Calculated properties

compound	symmetry	system	expt.	method	remark	average electron effective mass [mₑ]
15R-SiC	R3m	+1% biaxial strain in the (0001) plane, other dimensions held	unstrained SiC (15R, R3m): electron mass = 1 m_e	mBJ	-	0.38
NaAuF$_{4}$	I4/mcm	-	-	PBE+D3(BJ)	doubtful	2.30